Calculated properties

According to r²SCAN, an O atom (bonded to 4 In; to 3 In and 1 Ga without the defect; 3.67 Å from the defect) at an O vacancy (charge +2; the missing O was bonded to 2 In and 1 Ga; nearest metals In at 2.0 Å, In at 2.1 Å, Ga at 2.4 Å, In at 2.9 Å and Ga at 3.4 Å) in amorphous In-Ga oxide (In:Ga = 2:1) (remark: such values missed their lab check; a learned potential made the glass; includes a lasting rearrangement of the glass) has a ¹⁷O quadrupolar coupling constant C_Q of -3.11 MHz and a quadrupolar asymmetry of 0.71. According to HSE06//r²SCAN+rVV10, the removal of one surface atom as SrBr2(g) on Br-substituted SrO-terminated tetragonal SrTiO₃(001), initially bare, with 5.0 O per nm² each swapped for 2 Br (1.21 nm² surface cell) (remark: not checked against measurements; a rebuilt layer, which a real surface needn't reach; an upper bound) has a removal energy at the easiest site found, with any ligands taken from the surface of 2.57 eV. At the HSE06 level, V migration by the interstitial mechanism in 3C-SiC (F-43m) (path: the lowest for long-range travel, charge +2) (remark: a change of spin could lower the barrier; a rival form or path lies close; not checked against measurements) shows a lowest principal value of the elastic dipole difference, saddle point minus orientation-averaged ground state (positive = expansive) of -12.8 eV, a ΔP2 (ΔP1 ≤ ΔP2 ≤ ΔP3), principal values of the saddle-point elastic dipole minus the orientation-averaged ground-state dipole, positive = expansive of 3.6 eV and a maximum eigenvalue of the elastic dipole difference P_saddle − ⟨Pgs⟩, with ⟨ ⟩ the average over orientations (positive = expansive) of 19.1 eV. At the r²SCAN on HSE06 geometries level, Mg on B's site in h-BN (P63/mmc) (at the measured lattice, charge 0, spin 1/2, about C1 symmetry, nucleus: B with 3 N at 1.43 to 1.45 Å, 1.43 Å from the atom with the most spin) shows an e²qQ/h for ¹¹B of 3.65 MHz and a site spin magnetisation (Voronoi-cell integration) of 0.003 electrons.